Computed values

1. InSiSe3 (C2/m): r2SCAN+rVV10 volume 25.3 A^3/atom
2. MoNaFr₂I₆ (#225): r2SCAN+U+rVV10 electron band mass 0.65 m_0
3. IrRhY₂ (#225): r²SCAN CIELAB lightness L* 77, color coordinate a* 5, CIELAB b* 23, C* value in CIELAB color space 24
4. AuMoTa₂ (#123): r²SCAN theoretical electronic band gap 0.00 eV
5. PtLaF₇ (#14): r²SCAN electron effective mass in a direction tilted 11 degrees from the c axis 8.2 m_0, me* (11° from a*) 26 m_0, effective electron mass in the b direction 33 m_0
6. In₅P₃S₃ (#25): r2SCAN+rVV10 per-atom electron population of the occupied In(5s) states 1.0, In 5s-band center vs. VBM (occupied states) -6.19 eV, per-atom electron population of the occupied In(5p) states 1.6, per-atom electron population of the occupied P(3p) states 3.9, P 3p-band center vs. VBM (occupied states) -2.66 eV, per-atom electron population of the occupied S(3p) states 4.6
7. MoZnTlF₆ (#74): r2SCAN+U largest sphere-integrated spin magnetic moment 1.74 μB, splitting between spin-up and spin-down bands averaged over the top 1 eV of filled states 0.017 eV, mean spin splitting ⟨ΔEs⟩ of the empty bands (lowest 1 eV) 0.002 eV, energy of the lowest competing magnetic order relative to the lowest altermagnetic order -0.1 meV per magnetic atom
8. PuScLi₂S₄ (#10): r²SCAN electron band mass 7.50 m_0